Simulation summary

Q: What does PBEsol give for Se substituting for Cl in Cs2NaFeCl6 (I4/mmm) (1 in 18)?
A: The net spin moment of the cell is 14 μB and the largest spin moment on one atom is 3.894 μB.

Q: What does r2SCAN-L give for a neutral H interstitial in MnGe2Cl6 (C2/m) (27-atom cell)?
A: The net spin moment of the cell is 14 μB and the largest spin moment on one atom is 4.485 μB.

Q: What does r2SCAN+D3(BJ) give for a neutral In vacancy (site 1 of 4) in In4Al4PAs7 (R3m) (48-atom cell) (remark: doubtful)?
A: The net spin moment of the cell is 0.989 μB.

Task: estimate the PBEsol result for the neutral point defect O_i in BaSr2O (Fd-3m) (32-atom supercell) (remark: doubtful: the moment doesn't fit the electron count, so bands are partly filled on this k-mesh).
Answer: net spin moment of the cell 1.59 μB and largest spin moment on one atom 0.101 μB

Q: What does r2SCAN+D3(BJ) give for a neutral Y vacancy in BaY2O4 (Cmcm) (28-atom cell)?
A: The net spin moment of the cell is 3 μB and the largest spin moment on one atom is 0.830 μB.

Task: estimate the HSE06 result for the point defect Ca_Mg in MgFeBi2O6 (R3) (substituted fraction x = 1/4).
Answer: net spin moment of the cell 14 μB and largest spin moment on one atom 3.466 μB

Q: What does AM05 give for the point defect Sn_Sb in In4P3Sb (P1) (substituted fraction x = 1/4) (remark: doubtful)?
A: The net spin moment of the cell is 0.335 μB and the largest spin moment on one atom is 0.081 μB.

Q: What does HLE16 give for the neutral point defect v_I in Ac3O4I (P4/mmm) (32-atom supercell) (remark: doubtful)?
A: The net spin moment of the cell is 0.939 μB.

Q: What does LDA+U give for the point defect Ta_Cm in CmO2 (Fm-3m) (substituted fraction x = 1/8)?
A: The net spin moment of the cell is 43 μB and the largest spin moment on one atom is 6.221 μB.

Task: estimate the PBEsol result for the point defect Nb_Si (site 1 of 2) in 4H-silicon carbide (P6_3mc) (substituted fraction x = 1/16) (remark: doubtful: the moment doesn't fit the electron count, so bands are partly filled on this k-mesh).
Answer: net spin moment of the cell 0.873 μB and largest spin moment on one atom 0.466 μB

Q: What does PBEsol give for the point defect Te_Cl in GdWO4Cl (C2/m) (substituted fraction x = 1/4)?
A: The net spin moment of the cell is 29 μB and the largest spin moment on one atom is 6.876 μB.

Task: estimate the PBEsol result for the point defect Zn_Fe in calcite-type ferric borate (substituted fraction x = 1/8).
Answer: net spin moment of the cell 3.999 μB and largest spin moment on one atom 3.773 μB

Q: What does r2SCAN+D3(BJ)-ATM give for the point defect Si_N (next to 1 Mg and 3 Sc) in MgSc6SnN8 (P-42m) (substituted fraction x = 1/16)?
A: The net spin moment of the cell is 1 μB and the largest spin moment on one atom is 0.303 μB.

Task: estimate the TM result for the point defect Zn_Si in Ba3SiO5 (tribarium silicate) (I4/mcm) (substituted fraction x = 1/4).
Answer: net spin moment of the cell 2 μB and largest spin moment on one atom 0.214 μB

Q: What does vdW-DF2 give for the neutral point defect v_Y (next to 6 S) in Cs2Y2S3Te (P3m1) (32-atom supercell) (remark: doubtful: the moment doesn't fit the electron count, so bands are partly filled on this k-mesh)?
A: The net spin moment of the cell is 2.171 μB and the largest spin moment on one atom is 0.525 μB.

Q: What does TM give for the point defect Cu_Hg (site 2 of 2) in MgHg2ZnS4 (P3m1) (substituted fraction x = 1/8) (remark: doubtful: the moment doesn't fit the electron count, so bands are partly filled on this k-mesh)?
A: The net spin moment of the cell is 0.559 μB and the largest spin moment on one atom is 0.186 μB.

Task: estimate the r2SCAN result for a neutral Ta vacancy in LaTaN2O (Pbcm) (40-atom cell).
Answer: net spin moment of the cell 5 μB and largest spin moment on one atom 0.760 μB

Q: What does mBEEF give for Sr substituting for Zr in BaZrO3 (I4/mcm) (1 in 8)?
A: The net spin moment of the cell is 2.001 μB and the largest spin moment on one atom is 0.206 μB.

Q: What does mBJ give for the point defect Ir_Ta (site 1 of 2) in YLuTa2O8 (C2) (substituted fraction x = 1/4)?
A: The net spin moment of the cell is 2 μB and the largest spin moment on one atom is 1.201 μB.

Q: What does TM give for O substituting for H in cubic K2SiH6 (Fm-3m) (1 in 24) (remark: doubtful: the moment doesn't fit the electron count, so bands are partly filled on this k-mesh)?
A: The net spin moment of the cell is 0.705 μB and the largest spin moment on one atom is 0.070 μB.

Task: estimate the r2SCAN+rVV10 result for Sc substituting for La in LiLa2FeO6 (R-3) (1 in 8) (remark: not the ground state).
Answer: net spin moment of the cell 12 μB and largest spin moment on one atom 2.435 μB

Task: estimate the r2SCAN+rVV10 result for the point defect Co_Si in Cu2SiS3 (Cmc2_1) (25% Co doping) (remark: doubtful: the moment doesn't fit the electron count, so bands are partly filled on this k-mesh).
Answer: net spin moment of the cell 1.781 μB and largest spin moment on one atom 1.985 μB

Q: What does PBEsol give for the point defect C_N (6-fold site) in Mg5ZnN4 (Pmmn) (substituted fraction x = 1/16)?
A: The net spin moment of the cell is 1 μB and the largest spin moment on one atom is 0.406 μB.

Q: What does r2SCAN+D4 give for P substituting for S (next to 6 Sr) in Sr3CaS4 (P4/mmm) (1 in 16)?
A: The net spin moment of the cell is 1 μB and the largest spin moment on one atom is 0.625 μB.